Simulation summary

CuZn2O3 (space group R3), at 5 GPa / LAK / magnetic moment: 0.17 Bohr magnetons per atom
ordered CuS0.5Se0.5 (space group P-6m2, hexagonal), pressure: 4 GPa / PBEsol / atomic volume: 14.8 A^3/atom
Sn4C3Ge (space group P-43m, cubic) / PW91 (remark: doubtful: it includes the strain energy of another functional's geometry) / E_form: 0.79 eV per atom
ordered AlTe0.5Se0.5 (space group R3m, rhombohedral), same cell size and shape as Ga2TeSe / PBE+D3(BJ) / calculated bandgap: 0.76 eV